DFT results

HSE06 run on In7GaSe8, sheet (remark: doubtful) finished: conduction band minimum below the vacuum level = 4.09 eV
MS1 run on CsLiPbSe₂(110) surface in C2/m, thickness t = 8.6 Å finished: conduction band minimum below the vacuum level = 1.72 eV
LDA run on RbAlS₂(110) surface in Ama2, thickness t = 13.1 Å finished: conduction band minimum below the vacuum level = 2.98 eV
r2SCAN+D3(BJ) run on CaI₂ in R3̄m, atomically thin sheet, 4-layer finished: conduction band minimum below the vacuum level = 2.84 eV
r²SCAN run on BaCu₂Te₂(010) surface in Pnma, thickness t = 8.8 Å finished: conduction band minimum below the vacuum level = 2.54 eV
PBEsol run on monoclinic ScOF in P21/c, (010) surface, 7.7 Å film finished: conduction band minimum below the vacuum level = 1.15 eV
HISS run on Cs₂AgVS₄(010) surface in Fddd, thickness t = 13.9 Å finished: conduction band minimum below the vacuum level = 2.88 eV
rev-vdW-DF2 run on TlAsS2 in P-1, sheet, 1 layer finished: conduction band minimum below the vacuum level = 3.79 eV
r²SCAN run on K2CdSbH in P21/m, (100) surface, 21.2 Å film finished: conduction band minimum below the vacuum level = 0.89 eV
PBEsol run on ordered In₀.₂Al₀.₈P₀.₄As₀.₆(010) surface in Cm, thickness t = 4.0 Å finished: conduction band minimum below the vacuum level = 3.79 eV
PBEsol run on LiZnPO₄(100) surface in I4̄, thickness t = 9.5 Å finished: conduction band minimum below the vacuum level = 3.81 eV
TASK run on wolframite-type ScTaO₄(110) surface, thickness t = 3.7 Å finished: conduction band minimum below the vacuum level = 2.18 eV
LDA run on PbHg₄Se₅(100) surface in Imm2, thickness t = 8.8 Å finished: conduction band minimum below the vacuum level = 4.08 eV
TPSS run on Sn₂S₃, neutral tin-on-sulfur antisite (3-fold site) in a sheet, supercell of 30 atoms (remark: doubtful) finished: conduction band minimum below the vacuum level = 5.03 eV
PBEsol run on Cd₂ZnSe₃(010) surface in Imm2, thickness t = 6.3 Å finished: conduction band minimum below the vacuum level = 3.99 eV
HSE06 run on NaAlSe₂(110) surface in I4̄2d, thickness t = 11.7 Å finished: conduction band minimum below the vacuum level = 2.61 eV
HSE06+D3 run on NbS2H in R3m, sheet, 4 layers (remark: doubtful) finished: conduction band minimum below the vacuum level = 4.03 eV
HSE12s run on TlCuSe in P4/nmm, sheet, 2 layers finished: conduction band minimum below the vacuum level = 2.55 eV
HSE06 run on BeHg₃S₄(100) surface in I4̄2m, thickness t = 14.0 Å finished: conduction band minimum below the vacuum level = 5.48 eV
GAM run on CaCuSb(112̄0) surface in P6₃/mmc, thickness t = 6.6 Å finished: conduction band minimum below the vacuum level = 3.83 eV
EV93 run on ordered Hg₀.₂Zn₀.₈Se₀.₄Te₀.₆(112̄0) surface in R3m, thickness t = 8.5 Å finished: conduction band minimum below the vacuum level = 3.33 eV
AM05 run on ordered Sr₀.₇₅Ca₀.₂₅S(110) surface in P4/mmm, thickness t = 8.8 Å finished: conduction band minimum below the vacuum level = 1.52 eV
r²SCAN run on NaSbS₂, (001)-cut slab, thickness of about 11 Å, with substitution of the outermost Na by Li finished: conduction band minimum below the vacuum level = 4.41 eV
HSE12 run on CsRbTe3 in Cmc21, (110) surface, 13.7 Å film finished: conduction band minimum below the vacuum level = 2.70 eV
r2SCAN+D3(BJ) run on TiCl2 in Fmm2, sheet, 1 layer finished: conduction band minimum below the vacuum level = 3.31 eV
SCAN+rVV10 run on δ-LiAlO₂(110) surface, thickness t = 6.9 Å finished: conduction band minimum below the vacuum level = 1.85 eV
LDA run on Ga2SeS in R3m, sheet, 4 layers (remark: doubtful) finished: conduction band minimum below the vacuum level = 3.95 eV
HSE06 run on rhombohedral NaN₃(101̄0) surface, thickness t = 5.3 Å finished: conduction band minimum below the vacuum level = 2.00 eV
HISS run on ZrNH(110) surface in F4̄3m, thickness t = 3.5 Å finished: conduction band minimum below the vacuum level = 2.08 eV
PBEsol run on AgInTe2 in Pna21, (010) surface, 13.6 Å film finished: conduction band minimum below the vacuum level = 4.19 eV
HSE06 run on BiInO₃(100) surface in Pna2₁, thickness t = 8.9 Å finished: conduction band minimum below the vacuum level = 3.20 eV
LDA run on CaTiF₆, (001)-cut slab, thickness of about 8 Å, with substitution of the outermost F by H finished: conduction band minimum below the vacuum level = 4.65 eV